Simulation summary

amorphous ternary oxide containing gallium and zinc in a mole ratio of 2 to 1, O atom (neighbours Ga at 1.84 Å (which has 3 O), Zn at 1.92 Å (4 O), Ga at 2.18 Å (5 O); 2.02 Å from the defect) at an O vacancy holding one H (charge 0; as H on metal; the missing O was bonded to 2 Ga and 1 Zn; nearest metals Zn at 1.8 Å, Ga at 1.8 Å, Ga at 2.4 Å, Ga at 3.0 Å and Ga at 3.3 Å) by LAK on r2SCAN geometries (remark: not checked against measurements; a learned potential made the glass; this form is never the stable one in HSE06) → isotropic ¹⁷O hyperfine constant a_iso -78.0 MHz, ¹⁷O hyperfine tensor eigenvalue closest to zero -56.0 MHz, principal ¹⁷O hyperfine coupling constant of intermediate magnitude -56.0 MHz, ¹⁷O hyperfine principal value (largest in magnitude) -121 MHz
amorphous In-Ga oxide (In:Ga = 1:2), O atom (of a hydroxyl; neighbours In at 2.11 Å (which has 6 O), In at 2.24 Å (5 O); H at 0.976 Å; 0.98 Å from the defect) at interstitial H (charge -1; as a hydroxyl; nearest metals In at 2.6 Å, In at 2.7 Å, Ga at 2.9 Å, Ga at 3.0 Å and Ga at 3.2 Å) by HSE06 ΔSCF on r2SCAN geometries (remark: a learned potential made the glass; metals trap two of the electrons, and in HSE06 such forms are almost never as stable as charge +1; includes a lasting rearrangement of the glass; without the cell's charged background, about 0.2 eV higher per unit of positive charge) → ΔBE(O 1s) relative to the O mean in the defect-free film 0.40 eV
4H-silicon carbide, complex formed by a silicon vacancy defect and a carbon vacancy defect, 4H polytype, charge -1, spin 1/2, on the quasi-cubic site of C and the quasi-cubic site of Si, about Cs symmetry, nucleus: Si with 4 C at 1.82 to 1.90 Å, 1.82 Å from the atom with the most spin, mean of 2 alike by PBEsol on HSE06 geometries (remark: a mean over unlike nuclei or directions; the isotropic part lacks core polarization) → ²⁹Si isotropic hyperfine coupling constant 20.7 MHz, ²⁹Si anisotropic hyperfine parameter b (with A∥ = a + 2b) 0.28 MHz
perovskite-type SrTiO3, (110) epi film, biaxial strain +0.5%, SG P1, pc axes a ≤ b, single domain, 0 K, const. strain by r2SCAN+rVV10 with PBEsol's Born charges and ε∞ (remark: this method missed its lab check; functionals disagree on how polar it is; seems to include a switch that may be irreversible; the cell is polar, so this may be a frozen ferroelectric's response; its symmetry isn't settled; r2SCAN+rVV10 missed a lab check of how strain shifts anatase's soft mode; omits the quantum motion that keeps real SrTiO3 non-polar) → P_ind normal to the film (E = 1 MV/cm, softer sense) 34.57 μC cm⁻², stored energy density at an out-of-plane field of 1 MV/cm in the softer direction 6.07 J/cm³
TiB2 (titanium diboride) (P6/mmm), tungsten diffusing by the vacancy mechanism, substitutional on the Ti site, paired with V_Ti by r²SCAN (remark: this method missed its lab check; may not be converged with the cell's size) → Q at fixed vacancy concentration 7.17 eV
decomposition of adsorbed Ta(NH)Cl to adsorbed Ta(NH) and adsorbed Cl on the nitrogen-terminated (10-11) face of ε-TaN by rev-vdW-DF2 → d(Ta–Cl) at the transition state for the bond being cleaved 3.19 Å, absolute value of the transition-state imaginary frequency, frozen slab 94 1/cm, net Bader charge of the adsorbate at the transition state -0.79 e, ΔZPE‡ (forward) -0.02 eV
gaseous RuI2, name: ruthenium diiodide by ωB97M-V//ωB97X-D3(BJ) (remark: not checked against measurements) → AEA 3.15 eV
amorphous ternary oxide containing indium and zinc in a mole ratio of 1 to 3, Zn atom (bonded to 4 O; 3.51 Å from the defect) at an O vacancy holding one H (charge +1; as H on metal; the missing O was bonded to 1 In and 3 Zn; nearest metals Zn at 1.9 Å, In at 2.1 Å, Zn at 2.3 Å, Zn at 2.8 Å and Zn at 3.2 Å) by r²SCAN (remark: not checked against measurements; a learned potential made the glass; without the cell's charged background, about 0.2 eV higher per unit of positive charge; with the core hole its sign may differ) → Zn 1s binding energy shift in the initial-state approximation, relative to the Zn mean in the pristine film -0.09 eV, Zn 1s BE shift (initial state only, same atom, defective minus pristine) 0.01 eV